TiFr2F5 in Pmmm by r2SCAN+U => m*_DOS (electrons) 17 m_e, Nc at 300 K 1.8e+21 cm⁻³, E(next same-spin CB) − E(lowest CB) 0.16 eV, valence band DOS mass 31 m_e, effective density of states in the valence band at 300 K 4.3e+21 cm⁻³
BiKF6 in Ia-3 by r2SCAN => m*_DOS (electrons) 1.4 m_e, Nc at 300 K 4.2e+19 cm⁻³, energy separation to the next conduction band 0.36 eV, hole mass 20 m_e, valence band DOS mass 12 m_e, effective density of states in the valence band at 300 K 9.9e+20 cm⁻³
ZrHfBa2S6 in Fm-3m by r2SCAN+rVV10 => m*_DOS (electrons) 1.0 m_e, Nc at 300 K 2.6e+19 cm⁻³, energy separation to the next conduction band 0.00 eV, hole mass 0.92 m_e, valence band DOS mass 2.7 m_e, effective density of states in the valence band at 300 K 1.1e+20 cm⁻³
Pb4MnS5 in I4 by r2SCAN+rVV10 => m*_DOS (electrons) 0.75 m_e, Nc at 300 K 1.6e+19 cm⁻³, E(next same-spin CB) − E(lowest CB) 0.62 eV, hole mass 0.55 m_e, valence band DOS mass 1.7 m_e, effective density of states in the valence band at 300 K 5.6e+19 cm⁻³
RhBa4SbO8 in Cmmm by r2SCAN => m*_DOS (electrons) 2.3 m_e, Nc at 300 K 8.7e+19 cm⁻³, energy separation to the next conduction band 2.12 eV, hole mass 3.2 m_e, valence band DOS mass 4.5 m_e, effective density of states in the valence band at 300 K 2.4e+20 cm⁻³
CdTmTlCl6 in P-31c by r2SCAN+rVV10 => m*_DOS (electrons) 0.76 m_e, Nc at 300 K 1.7e+19 cm⁻³, energy separation to the next conduction band 0.14 eV, hole mass 1.3 m_e, valence band DOS mass 2.5 m_e, effective density of states in the valence band at 300 K 9.7e+19 cm⁻³
Y3ScTe6 in R-3 by r2SCAN+rVV10 => m*_DOS (electrons) 6.1 m_e, Nc at 300 K 3.8e+20 cm⁻³, energy separation to the next conduction band 0.00 eV, hole mass 0.67 m_e, valence band DOS mass 1.2 m_e, effective density of states in the valence band at 300 K 3.1e+19 cm⁻³
CrBa2F6 in Cmce by r2SCAN+U => m*_DOS (electrons) 5.8 m_e, Nc at 300 K 3.5e+20 cm⁻³, E(next same-spin CB) − E(lowest CB) 0.00 eV, energy separation to the opposite-spin conduction band minimum 0.50 eV, hole mass 8.5 m_e, valence band DOS mass 8.2 m_e
Ag3PS3 in P21/c by r2SCAN => m*_DOS (electrons) 0.96 m_e, Nc at 300 K 2.4e+19 cm⁻³, energy separation to the next conduction band 0.19 eV, hole mass 2.3 m_e, valence band DOS mass 4.2 m_e, effective density of states in the valence band at 300 K 2.2e+20 cm⁻³
CuCo3(PO4)4 in Pm by r2SCAN+U => m*_DOS (electrons) 3.0 m_e, Nc at 300 K 1.3e+20 cm⁻³, E(next same-spin CB) − E(lowest CB) 0.46 eV, hole mass 7.1 m_e, valence band DOS mass 10 m_e, effective density of states in the valence band at 300 K 8.4e+20 cm⁻³
C20H10Cl2N2O2 in P-1 by r2SCAN+rVV10 => m*_DOS (electrons) 2.9 m_e, Nc at 300 K 1.2e+20 cm⁻³, energy separation to the next conduction band 1.12 eV, hole mass 13 m_e, valence band DOS mass 12 m_e, effective density of states in the valence band at 300 K 1e+21 cm⁻³
Li4Np3Se8 in R-3m by r2SCAN+rVV10 => m*_DOS (electrons) 17 m_e, Nc at 300 K 1.8e+21 cm⁻³, E(next same-spin CB) − E(lowest CB) 0.00 eV, hole mass 1.7 m_e, valence band DOS mass 2.1 m_e, effective density of states in the valence band at 300 K 7.8e+19 cm⁻³
C24H32CoN10O10 in P-1 by r2SCAN+rVV10 => m*_DOS (electrons) 12 m_e, Nc at 300 K 1e+21 cm⁻³, E(next same-spin CB) − E(lowest CB) 0.24 eV, energy separation to the opposite-spin conduction band minimum 0.24 eV, valence band DOS mass 11 m_e, effective density of states in the valence band at 300 K 8.9e+20 cm⁻³
MnKPO3F3 in P21/c by r2SCAN+U => m*_DOS (electrons) 11 m_e, Nc at 300 K 9.7e+20 cm⁻³, E(next same-spin CB) − E(lowest CB) 0.00 eV, energy separation to the opposite-spin conduction band minimum 2.02 eV, hole mass 2.9 m_e, valence band DOS mass 2.6 m_e
TaRhBa2O6 in Fm-3m by r2SCAN => m*_DOS (electrons) 4.2 m_e, Nc at 300 K 2.2e+20 cm⁻³, energy separation to the next conduction band 0.00 eV, hole mass 2.4 m_e, valence band DOS mass 12 m_e, effective density of states in the valence band at 300 K 1.1e+21 cm⁻³
Co5RbS8 in C2/m by r2SCAN => m*_DOS (electrons) 4.5 m_e, Nc at 300 K 2.4e+20 cm⁻³, energy separation to the next conduction band 0.17 eV, hole mass 1.7 m_e, valence band DOS mass 3.9 m_e, effective density of states in the valence band at 300 K 1.9e+20 cm⁻³
Be4B6O12Se in I-43m by r2SCAN => m*_DOS (electrons) 0.67 m_e, Nc at 300 K 1.4e+19 cm⁻³, energy separation to the next conduction band 0.66 eV, hole mass 3.7 m_e, valence band DOS mass 21 m_e, effective density of states in the valence band at 300 K 2.5e+21 cm⁻³
Ra2Ca2Sb2O in I4/mmm by r2SCAN+rVV10 => m*_DOS (electrons) 0.30 m_e, Nc at 300 K 4.1e+18 cm⁻³, energy separation to the next conduction band 0.93 eV, hole mass 0.30 m_e, valence band DOS mass 0.73 m_e, effective density of states in the valence band at 300 K 1.6e+19 cm⁻³
ZnNiC4N4 in P42/mcm by r2SCAN => m*_DOS (electrons) 4.1 m_e, Nc at 300 K 2.1e+20 cm⁻³, energy separation to the next conduction band 0.00 eV, valence band DOS mass 23 m_e, effective density of states in the valence band at 300 K 2.7e+21 cm⁻³, splitting of the top two valence bands 0.00 eV
AgNO3 in R3c by r2SCAN => m*_DOS (electrons) 2.0 m_e, Nc at 300 K 7e+19 cm⁻³, energy separation to the next conduction band 0.17 eV, hole mass 4.8 m_e, valence band DOS mass 20 m_e, effective density of states in the valence band at 300 K 2.2e+21 cm⁻³
MgV3O13P3 in P21/m by r2SCAN+U => m*_DOS (electrons) 14 m_e, Nc at 300 K 1.4e+21 cm⁻³, E(next same-spin CB) − E(lowest CB) 0.00 eV, energy separation to the opposite-spin conduction band minimum 0.49 eV, hole mass 5.8 m_e, valence band DOS mass 5.2 m_e
H2S·2HF in P1 by r2SCAN+rVV10 => m*_DOS (electrons) 0.55 m_e, Nc at 300 K 1e+19 cm⁻³, energy separation to the next conduction band 1.62 eV, hole mass 2.5 m_e, valence band DOS mass 3.2 m_e, effective density of states in the valence band at 300 K 1.5e+20 cm⁻³
Ta2Sr6O11 in P1 by r2SCAN => m*_DOS (electrons) 0.68 m_e, Nc at 300 K 1.4e+19 cm⁻³, energy separation to the next conduction band 0.19 eV, hole mass 8.0 m_e, valence band DOS mass 9.6 m_e, effective density of states in the valence band at 300 K 7.5e+20 cm⁻³
CoSbTe in P213 by r2SCAN => m*_DOS (electrons) 3.9 m_e, Nc at 300 K 1.9e+20 cm⁻³, energy separation to the next conduction band 0.00 eV, hole mass 0.42 m_e, valence band DOS mass 2.7 m_e, effective density of states in the valence band at 300 K 1.1e+20 cm⁻³